c-elemental silicon, C–S complex (C_Si–S_Si), charge +1, spin 1/2, about C3v symmetry, nucleus: Si with 4 Si at 2.34 to 2.41 Å, 3.75 Å from the atom with the most spin, mean of 6 alike by PBEsol on HSE06 geometries (remark: sensitive to the k-mesh) => spin density integrated over the atom's Voronoi cell 0.010 electrons
monoclinic hafnium dioxide in P21/c, monoclinic, Ta interstitial, charge 0, spin 1/2, about C1 symmetry, nucleus: Hf with 7 O at 2.12 to 2.26 Å and 1 Ta at 2.64 Å, 2.64 Å from the atom with the most spin by PBEsol on HSE06 geometries => spin density integrated over the atom's Voronoi cell 0.169 electrons
4H-carborundum in P63mc, hexagonal, Fe atom occupying a Si lattice site, 4H polytype, charge +1, spin 3/2, on the hexagonal site of Si, about C3v symmetry, nucleus: Fe with 4 C at 1.94 to 1.95 Å, part of the defect and with the most spin by PBEsol on HSE06 geometries (remark: the ground state is unsure; not a gapped ground state in this method) => spin density integrated over the atom's Voronoi cell 2.525 electrons